Simulation summary

## Ba5Al6 (space group P-6m2), Sr substituting for Ba (16-fold site), 1 in 15
AM05 results
electronic density of states near the Fermi level (within about 0.4 eV): 0.688 states/eV per atom

## Y8BTe4S3 (space group R-3m), neutral Y vacancy (6-fold site), 32-atom cell
DFT (PBEsol) results
electronic density of states near the Fermi level (within about 0.4 eV): 0.341 states/eV per atom